DFT results

DFT-r2SCAN gives OsSr3LiO6 (space group R-3c) a valence-band separation E_v1 − E_v2 within the VBM spin channel of 0.00 eV.
r2SCAN+U predicts that CaLaCrVO6 (space group Pc) has a valence-band separation E_v1 − E_v2 within the VBM spin channel of 0.00 eV.
r2SCAN+U predicts that V2FeAg2KO8 (space group P-3) has a valence-band separation E_v1 − E_v2 within the VBM spin channel of 0.01 eV.
r2SCAN+U predicts that TlCeMgBr6 (space group P-31c) has a valence-band separation E_v1 − E_v2 within the VBM spin channel of 0.00 eV and an E_VBM − E_VBM(opposite spin) of 0.77 eV.
r2SCAN+rVV10 predicts that Ba2CuNpS5 (space group Cmc21) has a valence-band separation E_v1 − E_v2 within the VBM spin channel of 0.00 eV.
r2SCAN+rVV10 gives ReK2Br6 (space group C2/m) a valence-band separation E_v1 − E_v2 within the VBM spin channel of 0.10 eV.
DFT-r2SCAN predicts that CrBeSm3S7 (space group P6_3) has a valence-band separation E_v1 − E_v2 within the VBM spin channel of 0.00 eV.
r2SCAN+U+rVV10 predicts that Cs2Ag2MnBr6 (space group R-3m) has a valence-band separation E_v1 − E_v2 within the VBM spin channel of 0.10 eV.
r2SCAN+U+rVV10 predicts that FeTlRbBr4 (space group P2_1) has a valence-band separation E_v1 − E_v2 within the VBM spin channel of 0.48 eV.
r2SCAN+rVV10 gives Cs2Bi2US6 (space group C2/m) a valence-band separation E_v1 − E_v2 within the VBM spin channel of 0.00 eV.
DFT-r2SCAN predicts that HgRbF4 (space group C2/c) has a valence-band separation E_v1 − E_v2 within the VBM spin channel of 0.00 eV.
DFT-r2SCAN gives InAg3F8 (space group P1) a valence-band separation E_v1 − E_v2 within the VBM spin channel of 0.09 eV.